Simulation summary

A Mo_i center in silicon-I (charge +1, spin 1/2, about C3v symmetry, nucleus: Mo with 10 Si at 2.43 to 2.80 Å, part of the defect and with the most spin) was studied in PBEsol on HSE06 geometries (remark: not checked against measurements; sensitive to the k-mesh), where its ⁹⁵Mo nuclear quadrupole coupling constant equals -0.45 MHz.